Calculations on monoclinic H2 K1 Li1 Te2 in No. 6 (+0.8% uniaxial strain along [001]) with DFT-PBE yield a V/N of 29.1 Å^3/atom.